Calculated properties

F-decorated Σ3(111)/[1$\bar{1}$0] coherent twin GB in fcc-Al, solute concentration per unit boundary area: 1.21 nm⁻² | RPBE (remark: the same calculation in r2SCAN missed its lab check; the solute's site lies off the boundary plane) | minimum segregation energy over all sites, relative to the most stable bulk Al site (negative if bound): -0.04 eV